The bound C–vacancy pair, with the vacancy on the N site, in tungsten mononitride (Pm-3m) (C next to 4 W) was studied in PBEsol on rescaled r²SCAN geometries (remark: not checked against measurements), where its E_b of interstitial C to the vacancy (no ZPE, E_b > 0 for attraction) equals 1.04 eV and its C–vacancy binding energy (relative to interstitial C, positive for attraction, with r2SCAN ZPE correction) equals 1.03 eV.